Calculated properties

Within r2SCAN+rVV10, initially bare monoclinic HfO2(-111), after adsorbing 0.8 HBr per nm² (1.31 nm² cell) is found to have a vacuum level shift relative to the unmodified surface, referenced to the electrostatic potential deep in the slab of 0.15 eV. Within HSE06//r2SCAN+rVV10, HCl-adsorbed α-quartz SiO<sub>2</sub>(0001) (3.5 molecules/nm², initially bare with Si–O–Si termination) (surface area of 1.44 nm² per cell) (remark: a rebuilt layer, which a real surface needn't reach) is found to have a vacuum level shift relative to the unmodified surface, referenced to the electrostatic potential deep in the slab of -0.51 eV. Si(111), with one Cl on each top Si atom, after replacing 5.2 Cl per nm² by F (1.15 nm² cell) was studied in HSE06//r2SCAN+rVV10 (remark: r2SCAN+rVV10 missed its lab check on level shifts), where its vacuum level shift relative to the unmodified surface, referenced to the electrostatic potential deep in the slab equals 0.50 eV. hydroxylated α-Al2O3(0001), with 15.3 bridging OH per nm², after replacing 5.1 OH per nm² by Cl (1.37 nm² cell) was studied in rev-vdW-DF2//r2SCAN+rVV10 (remark: a rebuilt layer, which a real surface needn't reach), where its vacuum level shift relative to the unmodified surface, referenced to the electrostatic potential deep in the slab equals 2.54 eV. Within HSE06//r2SCAN+rVV10, β-Si3N4(0001) with 6.0 F and 6.0 NH per nm², after adsorbing 1.3 HF per nm² (1.50 nm² cell) (remark: a rebuilt layer, which a real surface needn't reach) is found to have a vacuum level shift relative to the unmodified surface, referenced to the electrostatic potential deep in the slab of 0.08 eV. Within r2SCAN+rVV10, initially clean wurtzite ZnO (10-10) with 0.7 O per nm² replaced by Br at 2 Br per O (surface area of 1.34 nm² per cell) is found to have a vacuum level shift relative to the unmodified surface, referenced to the electrostatic potential deep in the slab of 0.26 eV. HBr-adsorbed β-Ga<sub>2</sub>O<sub>3</sub>(010) (rearranged, initially clean, 7.3 molecules/nm²) (surface area of 1.37 nm² per cell) was studied in RPBE//r2SCAN+rVV10 (remark: a rebuilt layer, which a real surface needn't reach), where its vacuum level shift relative to the unmodified surface, referenced to the electrostatic potential deep in the slab equals 0.41 eV. hydroxylated (-111)-oriented monoclinic ZrO<sub>2</sub> with 4.5 bridging OH nm⁻², plus 1.5 adsorbed HF nm⁻² (surface area of 1.33 nm² per cell) was studied in RPBE//r2SCAN+rVV10 (remark: a rebuilt layer, which a real surface needn't reach), where its vacuum level shift relative to the unmodified surface, referenced to the electrostatic potential deep in the slab equals 0.09 eV. Within RPBE//r2SCAN+rVV10, AlN(10-10), with one OH on each top Al and one H on each top N, after adsorbing 4.3 HCl per nm² (surface area of 0.93 nm² per cell) (remark: a rebuilt layer, which a real surface needn't reach; the starting surface has a lower form) is found to have a vacuum level shift relative to the unmodified surface, referenced to the electrostatic potential deep in the slab of 1.66 eV. Within RPBE//r2SCAN+rVV10, an originally bare rutile-type TiO<sub>2</sub>(110) slab with 5.2 O nm⁻² removed and 2 Cl added in place of each (surface area of 1.15 nm² per cell) (remark: a rebuilt layer, which a real surface needn't reach; sensitive to the slab's thickness) is found to have a vacuum level shift relative to the unmodified surface, referenced to the electrostatic potential deep in the slab of 1.17 eV. GaN(0001), with OH on three in four of the top Ga atoms and H2O on the rest, after replacing 8.6 OH per nm² by Cl (1.05 nm² cell) was studied in r2SCAN+rVV10 (remark: a rebuilt layer, which a real surface needn't reach; the polar slab has an unscreened field; the starting surface has a lower form), where its vacuum level shift relative to the unmodified surface, referenced to the electrostatic potential deep in the slab equals 1.14 eV. Si0.5Ge0.5(100)-(2×1), with one H on each dimer atom, after replacing 6.5 H per nm² by I (1.23 nm² cell) was studied in r2SCAN+rVV10 (remark: one random arrangement of the alloy; this method missed its lab check on level shifts), where its vacuum level shift relative to the unmodified surface, referenced to the electrostatic potential deep in the slab equals 0.72 eV.